Computed values

orthorhombic WTaRu2O8 (#44)
functional: r²SCAN
largest atomic moment: 0.33 μB
magnetisation: 0.09 T
size of the spin polarisation at Fermi level: 100 %
lead of parallel spins over the best other order: 13 meV per magnetic atom

tetragonal Nb2Ta3S2 (#139)
functional: PBEsol
bulk modulus: 142 GPa

monoclinic rhenium tetrabromide (#12)
functional: r2SCAN+rVV10
bulk modulus: 22 GPa

monoclinic tristrontium tungstate (#14)
functional: r²SCAN
net magnetic moment: 0.00 μB per atom